Computed values

According to r2SCAN+rVV10, a Cl_C center (next to 1 Nb, 4 Ta and 1 Ti) in Ta2Nb3TiC6 in No. 6 (dopant: Cl, 8.33%) has an electronic density of states near the Fermi level (within about 0.4 eV) of 0.303 states/eV per atom.